First-principles data

Formula; Case; Method; Remark; Result
OH-terminated α-quartz SiO2(0001) (geminal silanols, 9.7 OH/nm²); etch step (*O)2SiF2 + H2S(g) → (*O)SiF2(SH) + *OH (H2S breaking the Si-O back bond), 1.44 nm² cell; RPBE//r2SCAN+rVV10; "r2SCAN+rVV10 missed its lab check on barriers; a higher saddle may lie on the way"; "activation barrier (from the adsorbed state) 2.42 eV; transition-state energy (relative to the separated reactants) 2.27 eV; reverse barrier 1.18 eV"
Si(111), with one H on each top Si atom; etch step (*Si)GeHF2 → *SiH + GeF2(g) (GeF2 leaving), 1.15 nm² cell; ωB97M-V//r2SCAN+rVV10; r2SCAN+rVV10 missed its lab check on barriers; "activation barrier 1.97 eV; reverse barrier (from the adsorbed products) 1.68 eV"